Computed values

According to PBEsol ΔSCF on r²SCAN+rVV10 geometries, a surface Al atom (bonded to 3 O, and to Ru of the adsorbate; 0.5 Å above the adsorbate-free surface's top heavy atom) beside intact adsorbed Ru(EtCp)2 on bare α-Al2O3(0001) (coverage 0.73 per nm²) (remark: its lab check passed, but had no case like this) has an Al 2p3/2 chemical shift referenced to the substrate's own Al 2p3/2 line of -0.28 eV.